PBE gives neutral antisite In on the Al sublattice (site 1 of 3) in ordered Al$_{0.75}$In$_{0.25}$P$_{0.5}$Sb$_{0.5}$ (No. 1) (supercell of 32 atoms) a mean outward shift of the defect site's first shell of neighbours of 0.137 Å and a largest shift of a host atom of 0.140 Å.
PBEsol predicts that a neutral H vacancy in monoclinic NaOH (P21/m) (24-atom cell) has a mean outward shift of the defect site's first shell of neighbours of -0.199 Å and a largest shift of a host atom of 0.430 Å.
PBE predicts that a neutral vacancy on the Ba sublattice in double perovskite BYNO (supercell of 30 atoms) has a mean outward shift of the defect site's first shell of neighbours of 0.085 Å and a largest shift of a host atom of 0.136 Å.
PBEsol predicts that a neutral Al-on-Sc antisite in ScAlN2 (R-3m) (28-atom cell) has a mean outward shift of the defect site's first shell of neighbours of -0.078 Å and a largest shift of a host atom of 0.081 Å.